DFT results

- MoNb6Os (Pmmm, #47): AM05 electronic density of states near the Fermi level (within about 0.2 eV) 0.658 states/eV per atom
- Hf2Nb2B3 (C2/m): DFT (PBEsol) electronic density of states near the Fermi level (within about 0.2 eV) 0.475 states/eV per atom
- diantimony tetroxide (I4_1/amd, #141), on the lattice of BiO2: r2SCAN meta-GGA electronic density of states near the Fermi level (within about 0.2 eV) 0.192 states/eV per atom
- Bi3CsHg4 (P4/mmm, #123): r2SCAN meta-GGA (remark: doubtful) electronic density of states near the Fermi level (within about 0.2 eV) 0.423 states/eV per atom
- Co5Ir (P-62m, #189): PBEsol+SOC electronic density of states near the Fermi level (within about 0.2 eV) 1.112 states/eV per atom, maximum local spin moment 1.682 Bohr magnetons, maximum absolute local orbital moment 0.126 Bohr magnetons
- CoNi2Pd (P4/mmm, #123), -1% biaxial strain in the (001) plane: PBEsol+SOC electronic density of states near the Fermi level (within about 0.2 eV) 1.106 states/eV per atom, maximum local spin moment 1.751 Bohr magnetons, maximum absolute local orbital moment 0.078 Bohr magnetons
- Co3Mn3Ni2 (Immm, #71): DFT (PBEsol) electronic density of states near the Fermi level (within about 0.2 eV) 1.097 states/eV per atom, spin polarisation near the Fermi level 33.73 %, maximum local spin moment 2.638 Bohr magnetons
- Cl6NaZr2 (P-31m, #162): HSE06 hybrid DFT electronic density of states near the Fermi level (within about 0.2 eV) 0.775 states/eV per atom
- Ru3Si2Zn (P4/mmm, #123), at 12 GPa: DFT-LDA electronic density of states near the Fermi level (within about 0.2 eV) 0.604 states/eV per atom
- GaMgPd2 (Fm-3m, #225): r²SCAN+SOC electronic density of states near the Fermi level (within about 0.2 eV) 0.377 states/eV per atom
- AsIn4 (P-3m1, #164): TM electronic density of states near the Fermi level (within about 0.2 eV) 0.452 states/eV per atom
- Cd4SSe2Te (P4/mmm, #123), at 3 GPa: HSE06 hybrid DFT electronic density of states near the Fermi level (within about 0.2 eV) 0.059 states/eV per atom
- PdZn4 (Immm, #71): BEEF-vdW electronic density of states near the Fermi level (within about 0.2 eV) 0.301 states/eV per atom
- Cu3RuTi4 (Pmm2, #25): r2SCAN meta-GGA electronic density of states near the Fermi level (within about 0.2 eV) 0.779 states/eV per atom
- MgSn3N4 (Pm-3m): BLYP electronic density of states near the Fermi level (within about 0.2 eV) 0.212 states/eV per atom, Hill shear modulus 81.34 GPa, Young's modulus (Voigt–Reuss–Hill average) 201.8 GPa, C11 208.9 GPa, C12 90.12 GPa, C44 100.4 GPa
- Bi2CoO6 (P-31m, #162): optPBE-vdW electronic density of states near the Fermi level (within about 0.2 eV) 0.443 states/eV per atom, spin polarisation near the Fermi level -70.29 %, maximum local spin moment 2.495 Bohr magnetons